When monoclinic FN5Y6 in C2/m (+2% biaxial strain in the (001) plane) is calculated with rMS-RPBEl, the computed bandgap is 0.00 eV. We ran PBEsol on tetragonal ordered MnNi2Si0.5Ge0.5 in P4/mmm and found that its frequency of the lowest Γ-point optical mode (negative values denote imaginary frequencies) is 143.8 cm^-1. When monoclinic NiSi3V in P2/m is calculated with MACE-MPA-0 (machine-learned potential), the mean atomic volume is 14.0 Å³/atom. We ran r2SCAN on orthorhombic ordered LaCuAl0.5In0.5Ga2 in Pmm2 and found that its formation energy per atom is -0.58 eV atom⁻¹. When monoclinic Hg2MgPb3Te6 in C2 is calculated with r2SCAN0, the computed bandgap is 1.84 eV. We ran MACE-MPA-0 (machine-learned potential) on tetragonal CsO4OsRb in I-4 and found that its elastic constant C44 is 1.21 GPa, its Poisson's ratio (Voigt–Reuss–Hill average) is 0.416, its longitudinal sound velocity vl (polycrystalline) is 2.339 km s⁻¹, its transverse sound velocity vt of the polycrystalline aggregate is 0.885 km s⁻¹ and its ΘD (elastic) is 98.72 K. When orthorhombic Cl (chlorine) in Pbca (at 8 GPa) is calculated with HSE06+D3, the effective mass of electrons is 0.93 m_0. When orthorhombic SSc4 in Cmce is calculated with r2SCAN, the D(E) averaged from about 0.2 eV below to about 0.2 eV above EF is 1.168 states/eV per atom. When trigonal AlGa5P4Sb2 in P3m1 is calculated with MS1, the mean atomic volume is 23.2 Å³/atom. When LaAu3As2 in C2/m is calculated with optPBE-vdW, the D(E) averaged from about 0.4 eV below to about 0.4 eV above EF is 0.212 states/eV per atom. We ran PET-OMat-S (machine-learned potential) on trigonal C8MoSi3V4 in P3m1 and found that its shear modulus (VRH average) is 70.04 GPa, its Young's modulus (Voigt–Reuss–Hill average) is 187.7 GPa, its elastic constant C11 is 302.4 GPa, its elastic constant C12 is 131.9 GPa, its elastic constant C13 is 133.8 GPa and its elastic constant C33 is 361.4 GPa. We ran PBEsol on monoclinic Cu5Pt in C2/m and found that its D(E) averaged from about 0.2 eV below to about 0.2 eV above EF is 0.328 states/eV per atom. We ran optPBE-vdW on triclinic C14H4Cl6N4 in P-1 and found that its mean atomic volume is 14.1 Å³/atom. We ran r2SCAN on cubic AlPd3 in Pm-3m and found that its mass density is 9.881 g/cc, its mean nearest-neighbor separation is 2.740 Å, its unit-cell edge length a is 3.875 Å and its ⟨d⟩ from the Al site to its 12 NNs is 2.740 Å. When TaPtSe2Te2 in P-3m1 is calculated with HSE06 (remark: doubtful: it includes the strain energy of another functional's geometry), the formation energy per atom is -0.45 eV atom⁻¹. When trigonal S2Te4V3 in P3m1 (spins alternating (11-20) planes) is calculated with rev-vdW-DF2, the mass density is 6.011 g/cc and the mean nearest-neighbor separation is 2.584 Å. When hexagonal Ga4ScZr in P6/mmm is calculated with HSE06, the B0 is 81 GPa. We ran SOGGA on Hg3Zn5S5Se3 in P3m1 (+1% biaxial strain in the (0001) plane) and found that its mean atomic volume is 22.6 Å³/atom. We ran PET-MAD-S 1.6 (machine-learned potential) on tetragonal Al8Hg in I4/mmm and found that its mean atomic volume is 16.7 Å³/atom. We ran PBEsol+SOC on cubic Fe3Al (triiron aluminide) in Fm-3m (+2% biaxial strain in the (111) plane) and found that its computed bandgap is 0.00 eV. In the lab, unstrained Fe3Al (Fm-3m) shows a band gap of 0 eV (metallic, no gap). We ran TASK on anti-Ruddlesden-Popper Sr4Sb2O in I4/mmm and found that its harmonic average of the effective mass of holes over crystal directions is 0.416 m_0. We ran r2SCAN+D3(BJ)+SOC on rhombohedral ordered Ga0.375Al0.625As0.375Sb0.625 in R3m (remark: doubtful: it includes the strain energy of another functional's geometry) and found that its formation energy per atom is -0.30 eV atom⁻¹. We ran r2SCAN on rhombohedral Mg3S3Sn2Te2 in R3m and found that its effective mass of electrons is 0.29 m_0. When rhombohedral BiCsInK in R3m (at 0.5 GPa) is calculated with HSE12s, the computed minimum direct band gap is 0.954 eV. We ran HSE06 on rhombohedral ordered Na0.5Li0.5TaO3 in R3 (R3 order with 23% unlike pairs) and found that its computed bandgap is 3.76 eV. When monoclinic MnNi2RhSe8 in C2/m (at 1 GPa) is calculated with r2SCAN (remark: not the ground state), the magnetization M is 0.24 μ_B/atom. When MnGaGe in P4/nmm (no spin) is calculated with LAK, the D(E) averaged from about 0.4 eV below to about 0.4 eV above EF is 0.630 states/eV per atom. We ran PBEsol on tetragonal AgAl3CoPt in I4/mmm (on the lattice of CoNiAgAl3) and found that its D(E) averaged from about 0.4 eV below to about 0.4 eV above EF is 0.390 states/eV per atom, its spin polarization around the Fermi energy is -10.72 % and its highest spin magnetic moment among all atomic sites is 0.663 μ_B. We ran PBEsol on trigonal BiCa2I in P3m1 (remark: without LO-TO splitting) and found that its highest phonon wavenumber at q = 0 (without LO–TO splitting) is 205 cm^-1. We ran r2SCAN on hexagonal AgAuCs2Se2 in P-6m2 (remark: without LO-TO splitting) and found that its highest phonon wavenumber at q = 0 (without LO–TO splitting) is 148 cm^-1. When tetragonal C2CoIrNi4Zn2 in I4/mmm is calculated with PET-OMat-S (machine-learned potential), the frequency of the lowest Γ-point optical mode (negative values denote imaginary frequencies) is 57.69 cm^-1. We ran vdW-DF3-opt2 on tetragonal AgCrZr2 in P4/mmm (-1% biaxial strain in the (001) plane) and found that its computed bandgap is 0.00 eV.